Computed values

Calculations on N2H4 adsorbed on TiN(111) terminated by a complete O layer on the sites of the next N layer (intact molecule, surface coverage 1.08 nm^-2) with rev-vdW-DF2 (remark: an idealized termination) yield a shortest N(adsorbate)-Ti(surface) bond length of 2.22 Å.
Calculations on NH2 on fluorinated anatase TiO2(101) (5.2 terminal and 5.2 bridging F per nm²) (intact molecule, surface coverage 0.86 nm^-2) with r²SCAN+rVV10 yield a shortest N(adsorbate)-Ti(surface) bond length of 2.22 Å and a largest adsorption-induced change in N-H bond length of -0.006 Å.